Simulation summary

## Cd2Zn8S8TeSe (Pm)
GGA-PBEsol results
density: 4.689 g/cm³
mean distance to the nearest neighbour: 2.357 Å
lattice constant a: 6.776 Å
lattice constant b: 3.924 Å
lattice constant c: 16.29 Å
β of the conventional cell: 97.99 °

## NaLiNb2O6 (R3)
GGA-PBE results
density: 4.191 g/cm³
mean distance to the nearest neighbour: 1.971 Å
lattice constant a: 5.323 Å
lattice constant c: 15.10 Å
mean distance from Li to its 6 nearest neighbours: 2.285 Å
mean distance from Na to its 6 nearest neighbours: 2.392 Å